Computed values

ferroelectric lithium metaniobate (space group R3c, no. 161), substitutional silicon on the lithium site, 25% Si-doped by PBEsol+SOC -> total magnetic moment per cell 2.987 μ_B, highest spin moment of any atom 0.942 μ_B, maximum magnitude of the site-projected orbital moment 0.052 μ_B
PdPtRuTa (space group Pmmm, no. 47), neutral palladium vacancy, 32-atom simulation cell by r2SCAN meta-GGA -> density of states within about 0.4 eV of the Fermi energy 0.584 states/eV per atom
Mo₅Ta₄Ti (space group P4/mmm, no. 123) by r2SCAN meta-GGA -> volume 16 Å3/atom
Ni₆MgAs₂P₂ (space group Amm2, no. 38) by DFT-LDA (remark: doubtful: it includes the strain energy of another functional's geometry) -> ΔH_mix relative to MgNi₆As₄ (P6̄m2) and MgNi₆P₄ (P6̄m2) -14.46 meV/atom
VWGeSi3 (space group P4mm), (110) surface, 6.8 Å film by MACE-MPA-0 (machine-learned potential) -> surface energy σ 1.6 J m-2
NbZr₂HfN₄ (space group R3m, no. 160), (112̄0)-oriented surface, 7.9 Å slab by TM -> computed band gap Eg 0.0 eV
Zn₃Pt (space group I4/mmm, no. 139), (1 0 0)-oriented surface, 3.7 Å slab by r2SCAN meta-GGA -> surface energy σ 1.2 J m-2
K₂RbBr₃ (space group P1, no. 1) by PET-OMAD-S+D3(BJ) (machine-learned potential) -> G_Hill 7.08 GPa, isotropic Young's modulus in the Voigt–Reuss–Hill (VRH) scheme 18.62 GPa, ΔH_mix relative to RbBr (R3m) and KBr (R3m) 4.048 meV/atom, νH 0.315, longitudinal acoustic velocity (polycrystalline average) 2.851 km/s, transverse wave speed cT in a polycrystalline solid 1.481 km/s
AgCuSnTe3 (space group P21/m), (010) surface, 4.3 Å film by r2SCAN meta-GGA (remark: doubtful: it includes the strain energy of another functional's geometry) -> surface energy σ 0.3 J m-2
Mg2Cd4S5Te (space group Cm) by DFT (PBEsol) -> E_f -0.8 eV atom⁻¹
Al₁₆Rh₇Ti₆ (space group Fm3̄m, no. 225), substitutional nickel on the rhodium site (site 1 of 2), 1 out of 7 by r2SCAN meta-GGA -> density of states within about 0.4 eV of the Fermi energy 0.469 states/eV per atom
Sb₄AsPTeS₃ (space group Cm, no. 8) by HSE06+D3 -> ΔH_mix relative to Sb₄As₂TeS₃ (Cm) and Sb₄P₂TeS₃ (Cm) 5.533 meV/atom